Computed values

Q: What does DFT-r2SCAN give for the point defect Ni_Fe in tetragonal FeAuZn in #129 (1-in-8 replacement)?
A: The substitutional energy is -0.23 eV.

Task: estimate the DFT (LDA) result for hexagonal Ti4AlGeC2 in #187.
Answer: N(E) within ~0.4 eV of E_F 0.403 states/eV per atom

Q: What does DFT-r2SCAN give for YFeF6 in Fm-3m?
A: The mean atomic volume is 17.3 Å3/atom.

Q: What does DFT (LDA) give for WS2O in Cmme (remark: doubtful: it includes the strain energy of another functional's geometry)?
A: The formation energy from the elements is -0.93 eV per atom.